Simulation summary

- m-hafnium oxide, Hf-site Lu adjacent to Hf-site Ti, charge 0, spin 1/2, about C1 symmetry, nucleus: Hf with 7 O at 2.04 to 2.23 Å, 2.23 Å from the atom with the most spin: r2SCAN on HSE06 geometries net spin on the atom (in its Voronoi cell) -0.012 electrons
- beta-silicon carbide, C-on-Si antisite defect adjacent to C-site N, 3C polytype, charge 0, spin 1/2, about C3v symmetry, nucleus: Si with 4 C at 1.87 to 1.91 Å, 2.66 Å from the atom with the most spin, mean of 3 alike: DD-PBE0 on HSE06 geometries net spin on the atom (in its Voronoi cell) 0.030 electrons
- silicon (Si), substitutional S dopant adjacent to a substitutional Se dopant, charge +1, spin 1/2, about C3v symmetry, nucleus: Si with 4 Si at 2.35 to 2.37 Å, 5.9 Å from the atom with the most spin, mean of 6 alike: DD-PBE0 on HSE06 geometries (remark: probably depends on the cell's size; sensitive to the k-mesh) net spin on the atom (in its Voronoi cell) 0.007 electrons
- ordered Hf0.5Zr0.5O2 [Pc], Hf-site Ga adjacent to H in an interstitial position, polar orthorhombic phase, Hf and Zr in alternate (001) planes, charge +1, spin 1/2, about C1 symmetry, nucleus: Hf with 7 O at 2.09 to 2.29 Å, 3.49 Å from the atom with the most spin: PBEsol on HSE06 geometries (remark: a lower, rearranged state exists) net spin on the atom (in its Voronoi cell) -0.003 electrons
- germanium (Ge), substitutional Pt dopant, at the measured lattice, charge -1, spin 1/2, about Cs symmetry, nucleus: Pt with 4 Ge at 2.37 to 2.39 Å, part of the defect and with the most spin: DD-PBE0 on HSE06 geometries (remark: sensitive to the k-mesh) net spin on the atom (in its Voronoi cell) 0.214 electrons
- monoclinic zirconia, Zr-site Ca adjacent to O-site F, charge 0, spin 1/2, on the O site with 3 Zr at a mean 2.09 Å, about C1 symmetry, nucleus: Zr with 7 O at 2.05 to 2.30 Å, 4.03 Å from the atom with the most spin: DD-PBE0 on HSE06 geometries (remark: this charge is never the stable one) net spin on the atom (in its Voronoi cell) 0.007 electrons
- zircon-type ZrSiO4, O-site F adjacent to an O-site vacancy, charge -2, spin 1/2, about Cs symmetry, nucleus: F with 2 Zr at 2.08 to 2.26 Å, part of the defect, 4.32 Å from the atom with the most spin: HSE06 net spin on the atom (in its Voronoi cell) -0.003 electrons, net p spin on the atom (in its PAW sphere) -0.001 electrons
- hexagonal lanthanum oxide [P-3m1], La-site Ni, charge -2, spin 1/2, about C1 symmetry, nucleus: La with 7 O at 2.33 to 2.98 Å, 3.51 Å from the atom with the most spin, mean of 2 alike: PBEsol on HSE06 geometries net spin on the atom (in its Voronoi cell) 0.002 electrons
- gallium phosphide (GaP), Ga-site Si adjacent to a Ga-site vacancy, charge +1, spin 3/2, about Cs symmetry, nucleus: P with 3 Ga at 2.34 to 2.37 Å, 3.92 Å from the atom with the most spin, mean of 2 alike: r2SCAN on HSE06 geometries (remark: the ground state is unsure) net spin on the atom (in its Voronoi cell) 0.578 electrons